Calculated properties

crystal	symmetry	theory	volume per atom [Å³ per atom]
SnCSi6	P-42m	PET-OMAD-S (machine-learned potential)	18.5
Rb2H2S	I4/mmm	HSE06 hybrid DFT	23.9
InGa2AlN2P2	Pm	HSE06 hybrid DFT	16.4
Hf2In2N	R-3m	HSE06 hybrid DFT	18.7
Hg3Mg3S5Te	P3m1	SCAN+rVV10	25.2
Al4AsSbBi2	P2/m	DFT (PBEsol)	23.0
SbPO4	Cmcm	DFT (PBEsol)	13.6
Hg2SeS	P1	r²SCAN+D3(BJ)	25.3